## ordered Sn0.25Si0.75O2 (Immm, no. 71), V_Si× defect (6-fold site), 36-atom host supercell
DFT (PBE) results
mean radial shift ⟨Δr⟩ of the defect's first neighbours (negative if inward): 0.170 angstrom
largest displacement of a host atom: 0.329 angstrom